Q: What does DD-PBE0 on HSE06 geometries give for a P<sub>Ge</sub>-Va<sub>Ge</sub> pair in diamond-cubic germanium in #227 (at the measured lattice, charge 0, spin 1/2, about Cs symmetry, nucleus: Ge with 4 Ge at 2.44 to 2.47 Å, 4.18 Å from the atom with the most spin, mean of 2 alike) (remark: probably depends on the cell's size; sensitive to the k-mesh; rough, as it's sensitive to the k-mesh; the isotropic part lacks core polarization)?
A: The isotropic ⁷³Ge hyperfine constant is -6.07 MHz and the uniaxial part (A∥ − A<sub>iso</sub>)/2 of the Ge-73 hyperfine tensor is -2.20 MHz.

Q: What does HSE06 give for a Hf<sub>Ge</sub>-H<sub>i</sub> pair in α-quartz germanium dioxide (charge 0, spin 1/2, about C1 symmetry, nucleus: Ge with 4 O at 1.76 to 2.18 Å, with the most spin) (remark: this charge is never the stable one; the isotropic part lacks core polarization)?
A: The isotropic ⁷³Ge hyperfine constant is -560 MHz and the uniaxial part (A∥ − A<sub>iso</sub>)/2 of the Ge-73 hyperfine tensor is -15.3 MHz.

Q: What does HSE06 give for Ga on Si's site next to interstitial H in zinc-blende SiGe in F-43m (an ordered alloy, charge -1, spin 1/2, about Cs symmetry, nucleus: Ge with 4 Si at 2.39 to 2.40 Å, 5.81 Å from the atom with the most spin) (remark: this charge is never the stable one; probably depends on the cell's size; the isotropic part lacks core polarization)?
A: The isotropic ⁷³Ge hyperfine constant is -18.3 MHz and the uniaxial part (A∥ − A<sub>iso</sub>)/2 of the Ge-73 hyperfine tensor is -0.21 MHz.